optB86b-vdW run on HfCu [P4/nmm] finished: Hf d partial density of states at the Fermi level = 0.74 per eV per Hf atom
optB86b-vdW run on HfMg [P4/nmm, tetragonal] finished: Hf d partial density of states at the Fermi level = 0.67 per eV per Hf atom